DFT results

DFT-r2SCAN predicts that tetragonal NiRh5Zn2B2 in P4/mbm has a Ni local moment of 1.00 μB.

r2SCAN+rVV10 predicts that NaPb2PuBr8 in P-1 has a Pu local moment of 4.81 μB.